DFT results

Within DD-r2SCAN, a scandium–lithium defect pair (Sc_{Hf}–Li_{i}) in monoclinic HfO2 (P2_1/c) (ground-state structure at each charge state q) (remark: the supercell may bias an open shell's anisotropy; not checked against measurements) is found to have a slope of the formation energy with tensile biaxial strain in the (001) plane (charge +1, Fermi level at the valence band top) of -28 meV/% and a slope of the formation energy with tensile strain under uniaxial stress along [100] (charge +1, Fermi level at the valence band top) of -7 meV/%.
Within DD-r2SCAN, an iron interstitial in sapphire (Al2O3) (ground-state structure at each charge state q) (remark: the supercell may bias an open shell's anisotropy; not checked against measurements) is found to have a slope of the formation energy with tensile biaxial strain in the (001) plane (charge +3, Fermi level at the valence band top) of 89 meV/% and a slope of the formation energy with tensile strain under uniaxial stress along [100] (charge +3, Fermi level at the valence band top) of 31 meV/%.